Simulation summary

Compound, Symmetry, Functional, Result, lab value
C2OsY2, #62, DFT-r2SCAN, crystal density 8.04 g/cm³; energy relative to competing phases -23 meV atom⁻¹; cohesive energy (E_coh) 6.81 eV per atom; total density of states (TDOS) at EF 0.49 per eV per atom, -
MoScSi, #129, DFT-r2SCAN, crystal density 5.43 g/cm³; energy relative to competing phases 74 meV atom⁻¹; cohesive energy (E_coh) 5.36 eV per atom; total density of states (TDOS) at EF 0.68 per eV per atom, -
C3TiV2, #164, DFT-r2SCAN, crystal density 5.54 g/cm³; energy relative to competing phases 42 meV atom⁻¹; cohesive energy (E_coh) 6.83 eV per atom; total density of states (TDOS) at EF 0.42 per eV per atom, -
zinc-blende boron antimonide, -, DFT-r2SCAN, crystal density 6.09 g/cm³; energy relative to competing phases 304 meV atom⁻¹; cohesive energy (E_coh) 4.06 eV per atom, -
BaOsB, P4/nmm, vdW-DF3-opt2, crystal density 7.25 g/cm³; energy relative to competing phases 60 meV atom⁻¹; total density of states (TDOS) at EF 1.14 per eV per atom, -
Ga2Mg3Si2, #71, DFT-r2SCAN, crystal density 3.30 g/cm³; energy relative to competing phases 117 meV atom⁻¹; cohesive energy (E_coh) 2.91 eV per atom; total density of states (TDOS) at EF 0.24 per eV per atom, -
B4Ho2Ir5, #69, r2SCAN+rVV10, crystal density 14.84 g/cm³; energy relative to competing phases -33 meV atom⁻¹; total density of states (TDOS) at EF 0.27 per eV per atom, -
Sc3Al, P63/mmc, DFT-r2SCAN, crystal density 3.08 g/cm³; energy relative to competing phases -13 meV atom⁻¹; cohesive energy (E_coh) 4.21 eV per atom; total density of states (TDOS) at EF 0.84 per eV per atom, -
GaGeBi, I4mm, r2SCAN+rVV10, crystal density 8.08 g/cm³; energy relative to competing phases 284 meV atom⁻¹; cohesive energy (E_coh) 2.93 eV per atom; total density of states (TDOS) at EF 0.39 per eV per atom, -
CoMn2O4 (cobalt manganite), #141, DFT-r2SCAN, crystal density 5.18 g/cm³; energy relative to competing phases -7 meV atom⁻¹; cohesive energy (E_coh) 5.06 eV per atom, -
Be4Te3Se, P-4m2, r2SCAN+rVV10, crystal density 4.92 g/cm³; energy relative to competing phases 28 meV atom⁻¹; cohesive energy (E_coh) 3.77 eV per atom, -
wolframite-type scandium tantalate, #13, DFT-r2SCAN, crystal density 6.89 g/cm³; energy relative to competing phases -71 meV atom⁻¹; cohesive energy (E_coh) 7.37 eV per atom, -
MnNa2O3, #12, r2SCAN+U, crystal density 4.00 g/cm³; energy relative to competing phases -68 meV atom⁻¹, -
Al10Ru2Th, #63, DFT-r2SCAN, crystal density 5.50 g/cm³; energy relative to competing phases -47 meV atom⁻¹; cohesive energy (E_coh) 4.74 eV per atom; total density of states (TDOS) at EF 0.19 per eV per atom, -
SrNb2O4, Pbcm, DFT-r2SCAN, crystal density 5.97 g/cm³; energy relative to competing phases -28 meV atom⁻¹; cohesive energy (E_coh) 6.61 eV per atom, -
CeTh3O8, R-3m, DFT-r2SCAN, crystal density 9.30 g/cm³; energy relative to competing phases 5 meV atom⁻¹; cohesive energy (E_coh) 7.78 eV per atom, -
Bi2Sc3Se, #71, DFT-r2SCAN, crystal density 7.03 g/cm³; energy relative to competing phases 50 meV atom⁻¹; cohesive energy (E_coh) 4.32 eV per atom; total density of states (TDOS) at EF 0.42 per eV per atom, -
AsCdPSn, #24, r2SCAN+rVV10, crystal density 5.28 g/cm³; energy relative to competing phases 4 meV atom⁻¹; cohesive energy (E_coh) 3.01 eV per atom, -
O2Sn3Sr9, #164, DFT-r2SCAN, crystal density 4.57 g/cm³; energy relative to competing phases 49 meV atom⁻¹; cohesive energy (E_coh) 3.58 eV per atom, -
Ag2MnS4Sn, #82, DFT-r2SCAN, crystal density 4.55 g/cm³; energy relative to competing phases -4 meV atom⁻¹; cohesive energy (E_coh) 3.54 eV per atom, Ag2MnS4Sn (orthorhombic): density 4.55 g/cm³ (from X-ray cell)
C4HfTa3, #65, DFT-r2SCAN, crystal density 14.01 g/cm³; energy relative to competing phases -2 meV atom⁻¹; cohesive energy (E_coh) 8.40 eV per atom; total density of states (TDOS) at EF 0.28 per eV per atom, -
delta′-dititanium nitride, -, DFT-r2SCAN, crystal density 4.83 g/cm³; energy relative to competing phases 16 meV atom⁻¹; cohesive energy (E_coh) 6.16 eV per atom; total density of states (TDOS) at EF 0.41 per eV per atom, Ti2N (P42/mnm): density 4.91 g/cm³ (X-ray density)
VMo2O6, Pmn21, r2SCAN+U, crystal density 5.69 g/cm³; energy relative to competing phases 11 meV atom⁻¹; total density of states (TDOS) at EF 0.03 per eV per atom, -
ordered Ga1.5Al0.5O3, #2, DFT-r2SCAN, crystal density 5.42 g/cm³; energy relative to competing phases 3 meV atom⁻¹; cohesive energy (E_coh) 5.30 eV per atom, -
La4SnTe3, #65, DFT-r2SCAN, crystal density 6.29 g/cm³; energy relative to competing phases 6 meV atom⁻¹; total density of states (TDOS) at EF 0.45 per eV per atom, -
Nb2CdC, P63/mmc, DFT-r2SCAN, crystal density 8.16 g/cm³; energy relative to competing phases 39 meV atom⁻¹; cohesive energy (E_coh) 5.79 eV per atom; total density of states (TDOS) at EF 0.37 per eV per atom, -
La2Te, #62, r2SCAN+rVV10, crystal density 6.80 g/cm³; energy relative to competing phases 95 meV atom⁻¹; cohesive energy (E_coh) 4.80 eV per atom; total density of states (TDOS) at EF 0.74 per eV per atom, -
Ge2O5Sr, #55, DFT-r2SCAN, crystal density 5.60 g/cm³; energy relative to competing phases 42 meV atom⁻¹; cohesive energy (E_coh) 5.19 eV per atom, -
InNi4Zr, #216, DFT-r2SCAN, crystal density 9.04 g/cm³; energy relative to competing phases -11 meV atom⁻¹; total density of states (TDOS) at EF 0.78 per eV per atom, -
L12-ordered CoPd3, -, DFT-r2SCAN, crystal density 11.03 g/cm³; cohesive energy (E_coh) 4.25 eV per atom, -
ZrAuIn, F-43m, DFT-r2SCAN, crystal density 9.90 g/cm³; energy relative to competing phases -75 meV atom⁻¹; cohesive energy (E_coh) 4.45 eV per atom, -
FePSe, #14, DFT-r2SCAN, crystal density 6.36 g/cm³; energy relative to competing phases 124 meV atom⁻¹; cohesive energy (E_coh) 3.79 eV per atom, "density 6.2 g/cm³ (arsenopyrite type, 298 K, X-ray density)"